amorphous InGaZnO4 of low density (5.53 g/cm³), O atom (neighbours Ga at 1.83 Å (which has 5 O), In at 2.11 Å (6 O), In at 2.13 Å (5 O)), defect-free, quenched sample 2, 1 eV broadening, energy scale calibrated to ZnO's measured peak
functional: LAK with a full core hole on r2SCAN geometries
remark: such values missed their lab check; a learned potential made the glass
leading-edge position of the O K-edge XAS at σ_abs = 0.25 Mb: 531.75 eV
absorption-weighted mean photon energy ⟨E⟩ at the O K edge from 528 to 548 eV: 538.54 eV
position of the 1st of 4 absorption peaks at the O K edge: 533.8 eV
energy position of oxygen K-edge XANES peak 2 of 4: 537.2 eV
E_peak (O K-edge absorption, peak 3 of 4): 539.7 eV
X-ray absorption peak energy Ep (O K edge, 4th of 4 peaks): 544.9 eV

ionizing collision of an electron with a free SiH3OO molecule producing SiH3O + O⁺ + 2e, parent molecule: silylperoxyl radical
functional: ωB97M-V//ωB97X-D3(BJ)
remark: not checked against measurements; unsure, as CCSD(T) disagrees
thermochemical threshold at 0 K: 16.48 eV

bare Mo(110) versus amorphous Si3N4 with 4.3 NH2 and 4.3 NH per nm², initial uptake of MoCl5 after the inhibitor 1,3-dimethylimidazol-2-ylidene (100 Pa; a full layer wherever it stays), 10 Pa precursor partial pressure
functional: transition-state theory on rev-vdW-DF2//r2SCAN+rVV10 (no better than guessing on published processes)
remark: this method missed its lab check on sticking probabilities; first steps on ideal surfaces, not a film's selectivity; one patch of a glass that a learned potential made; the limits are for a further step that takes 1 s or no time; the slab has a lower form; this approach missed its lab check on selectivity; uptake on Mo(110) may be too high; uptake on Si3N4 may be too high
lower limit of the common logarithm of the Mo(110)-to-Si3N4 uptake-rate ratio at 550 °C: -5.9
orders of magnitude by which uptake on Mo(110) is faster than on Si3N4 at 550 °C, upper limit: 1.4

4H-SiC, hydrogen interstitial (H_i), 4H structure, net charge +1, Cs-symmetric geometry
functional: HSE06 at r2SCAN's lattice
length of the defect's H-C bond: 1.115 angstrom

diffusion of the Ir vacancy along the coincidence interface of IrAl(110) with Ta-terminated WC-type TaN(0001), 9:16 supercell match, relative rotation 5.9°, with the strain (-0.4% and -4.2%) applied to TaN
functional: RPBE
remark: the same calculation in r2SCAN missed its lab check; an idealized interface
defect segregation energy with respect to bulk IrAl (negative = bound): 0.77 eV

wurtzite Ga0.75Sc0.25N with Al on 50% of the cation sites, stress-free, one quasi-random Al24Sc12Ga12N48 cell, single domain
functional: r2SCAN+rVV10
remark: not checked against measurements
C11: 322 GPa
C12: 148 GPa
C13: 126 GPa
C33: 258 GPa
C44: 96 GPa

interstitial H in amorphous Ga-Zn oxide (Ga:Zn = 1:5), 150-atom sample no. 6
functional: DD-PBE0
remark: a learned potential made the glass; the activation energy is too high, to judge by measurements
effective long-range hopping barrier with the deepest site as energy zero, charge +1: 1.45 eV

OH-terminated amorphous HfO2 (6.7 OH nm⁻²), reaction O-H* + Hf(OtBu)4 → O-Hf(OtBu)3* + tBuOH (Hf(OtBu)4 = tetrakis(tert-butoxo)hafnium) at a full inhibitor layer of aniline (bound by aniline + OH* → C6H6N* + H2O; 4.2 per nm²), lateral cell area 1.19 nm², under 10 Pa of gas
functional: transition-state theory on optB88-vdW//r2SCAN+rVV10
remark: not checked against measurements; a surface atom is drawn up, over an unknown barrier; an unconfirmed saddle; one patch of a glass that a learned potential made; with estimated vibrations
common logarithm of the rate coefficient for the reverse process (per second) at 250 °C: 10.4
log10 of the reaction probability per impingement at T = 250 °C: -20.4